Computed values

Within r²SCAN, Ca2CuNiSi4 [Imm2] is found to have a DOS near E_F (about ±0.4 eV) of 0.260 states/eV per atom and a ΔH_mix relative to CaNiSi2 (P63/mmc) and CaCuSi2 (P63/mmc) of -11.70 meV per atom. Ni substituting for Pt (site 5 of 5) in CrRhPt14 [P4/mmm] (1 in 28) was studied in GGA-PBEsol (remark: doubtful), where its DOS near E_F (about ±0.4 eV) equals 1.370 states/eV per atom, its spin polarisation near the Fermi level equals 16.80 %, its net magnetic moment of the simulation cell (spin only) equals 2.26 Bohr magnetons and its maximum local spin moment equals 2.443 Bohr magnetons. Neutral antisite Ca on the Cu sublattice (4-fold site) in ZnCu3Ca2Ge4 [P-4m2] (simulation box of 30 atoms) was studied in GGA-PBEsol, where its DOS near E_F (about ±0.4 eV) equals 0.323 states/eV per atom. Within GGA-PBEsol, a neutral Ba vacancy (next to 8 Ba) in Ba5Sr4 [I4/mmm] (27-atom cell) is found to have a DOS near E_F (about ±0.4 eV) of 1.492 states/eV per atom. Within r²SCAN, RuTi6Si11 [P1] (distant dopant pair) is found to have a DOS near E_F (about ±0.4 eV) of 0.458 states/eV per atom and a pair binding energy (negative = bound) of -0.236 eV. Ge substituting for Ga (4-fold site) in Ca2Ag4ZnGa3 [C222] (1 in 9) was studied in r²SCAN, where its DOS near E_F (about ±0.4 eV) equals 0.435 states/eV per atom. AlNi3Ca2Si4 [P-4m2] was studied in GGA-PBEsol, where its DOS near E_F (about ±0.4 eV) equals 0.423 states/eV per atom. Within r2SCAN+rVV10, Ag substituting for Pt (site 2 of 3) in Ti4CoPt3Si4 [Pm] (1 in 6) is found to have a DOS near E_F (about ±0.4 eV) of 0.490 states/eV per atom. A substitutional Ag impurity at the Mg site in Fe4TiMg [F-43m] (1 of 4 replaced) was studied in WC (remark: doubtful), where its DOS near E_F (about ±0.4 eV) equals 0.938 states/eV per atom, its spin polarisation near the Fermi level equals -17.78 %, its net magnetic moment of the simulation cell (spin only) equals 26.84 Bohr magnetons and its maximum local spin moment equals 2.013 Bohr magnetons. Within vdW-DF2, SnNb2Ca2Ge [Cmcm] is found to have a DOS near E_F (about ±0.4 eV) of 0.639 states/eV per atom. Cu8Au7V [Fmmm] (two dopants in close proximity) was studied in HISS, where its DOS near E_F (about ±0.4 eV) equals 0.254 states/eV per atom. Within GGA-PBEsol, FePt3Ni12 [I4/mmm] is found to have a DOS near E_F (about ±0.4 eV) of 1.340 states/eV per atom, a spin polarisation near the Fermi level of -49.83 % and a maximum local spin moment of 2.944 Bohr magnetons. Neutral H in an interstitial position in Al11FeLa [P-1] (simulation box of 26 atoms) was studied in HSE12, where its DOS near E_F (about ±0.4 eV) equals 0.322 states/eV per atom. A substitutional Sc impurity at the Ti site (11-fold site) in MnTiGe [Ima2] (1 of 12 replaced) was studied in r²SCAN (remark: doubtful), where its DOS near E_F (about ±0.4 eV) equals 0.440 states/eV per atom, its spin polarisation near the Fermi level equals 2.41 %, its net magnetic moment of the simulation cell (spin only) equals 31.26 Bohr magnetons and its maximum local spin moment equals 3.509 Bohr magnetons. WTa2S5Se [Cm] was studied in r2SCAN+D3(BJ), where its DOS near E_F (about ±0.4 eV) equals 0.521 states/eV per atom. Within DFT-LDA, Ca2AgIn8 [P4/mmm] is found to have a DOS near E_F (about ±0.4 eV) of 0.449 states/eV per atom. Al2CuCr [P4/mmm] was studied in r²SCAN, where its DOS near E_F (about ±0.4 eV) equals 0.464 states/eV per atom, its spin polarisation near the Fermi level equals 15.84 % and its maximum local spin moment equals 2.689 Bohr magnetons. Pd6CuBi [P4/mmm] was studied in r²SCAN, where its DOS near E_F (about ±0.4 eV) equals 0.841 states/eV per atom. Within DFT-LDA, FePt2Mn [Cmmm] is found to have a DOS near E_F (about ±0.4 eV) of 1.133 states/eV per atom, a spin polarisation near the Fermi level of -37.05 % and a maximum local spin moment of 3.595 Bohr magnetons. Within BEEF-vdW, neutral antisite P on the Al sublattice in AlIn3N2P2 [Pmm2] (simulation box of 32 atoms) is found to have a DOS near E_F (about ±0.4 eV) of 0.096 states/eV per atom. Within r²SCAN, Zr2Mo2SiGe [P21/m] is found to have a DOS near E_F (about ±0.4 eV) of 0.437 states/eV per atom and a ΔH_mix relative to ZrMoSi (Pnma) and ZrMoGe (Pnma) of -1.062 meV per atom. Within r2SCAN+SOC, Ga3Zr5 [P63/mcm] is found to have a DOS near E_F (about ±0.4 eV) of 0.864 states/eV per atom. Neutral H in an interstitial position in CrNb5 [Cmmm] (simulation box of 24 atoms) was studied in r²SCAN, where its DOS near E_F (about ±0.4 eV) equals 1.097 states/eV per atom. Within HISS, In5Pd11 [P2/m] is found to have a DOS near E_F (about ±0.4 eV) of 0.201 states/eV per atom. Within DFT-LDA, V4InC2Sb [P-6m2] is found to have a DOS near E_F (about ±0.4 eV) of 0.798 states/eV per atom. A neutral vacant Sc site in Rh6ZrSc [P4/mmm] (simulation box of 32 atoms) was studied in HSE, where its DOS near E_F (about ±0.4 eV) equals 0.608 states/eV per atom. In2Au4Pd [Cmmm] was studied in r2SCAN+SOC, where its DOS near E_F (about ±0.4 eV) equals 0.359 states/eV per atom. AgPdF6 [P-1] was studied in r²SCAN (remark: doubtful: the average over energy may be far from the value at the Fermi level itself, and can even change the other way), where its DOS near E_F (about ±0.4 eV) equals 0.476 states/eV per atom. Fe2PtNi5 [Pbam] was studied in GGA-PBEsol, where its DOS near E_F (about ±0.4 eV) equals 0.904 states/eV per atom, its spin polarisation near the Fermi level equals -60.18 % and its maximum local spin moment equals 2.904 Bohr magnetons. CuCaAs [I41md] was studied in SOGGA, where its DOS near E_F (about ±0.4 eV) equals 0.310 states/eV per atom. Within vdW-DF-C09, a neutral Cu interstitial in YPt2Cu2 [I4/mmm] (25-atom cell) is found to have a DOS near E_F (about ±0.4 eV) of 0.377 states/eV per atom. Neutral antisite Sc on the Zn sublattice (next to 3 Ca, 1 Mg, 4 Sc and 6 Zn) in Zn4Sc2MgCa [R-3m] (simulation box of 32 atoms) was studied in r²SCAN, where its DOS near E_F (about ±0.4 eV) equals 0.582 states/eV per atom.